Computed values

We ran PBEsol on r²SCAN geometries on interstitial Cu in amorphous SiBCN containing 8% H (mean over cells' lowest sites) (remark: not checked against measurements; the glass is a bond-switching model; the guest binds to a flaw of the glass in some cells; a charge between them is left out, as it didn't stay on the guest) and found that its charge-state transition level (+/-) referenced to the VBM is 0.90 eV.
When a free-standing [110] NW (diameter 0.96 nm) of NbAs in I41md (20 atoms per repeat, as Nb10As10, 300 K, current along the wire) is calculated with PBEsol + non-self-consistent spin-orbit coupling on rescaled r²SCAN geometries (remark: not checked against measurements; partly reconstructed from the ideal cut), the G_ball is 3.63 G₀, the ballistic conductance per unit area is 0.396 ×10¹⁵ S/m², the (G_bal/A)/(G_bal/A)_bulk is 7.56 and the bulk-normalized conductivity (CRTA, same τ as bulk) is 5.68.